DFT results

At the r2SCAN level, monoclinic Mo2NiRh6 (C2/m) shows an Im ε_inter at ħω = 0.5 eV of 190, an Im ε_inter at ħω = 0.75 eV of 135, an Im ε_inter at ħω = 1 eV of 81, an Im ε_inter at ħω = 1.25 eV of 71, an Im ε_inter at ħω = 1.5 eV of 62 and an Im ε_inter at ħω = 2 eV of 48.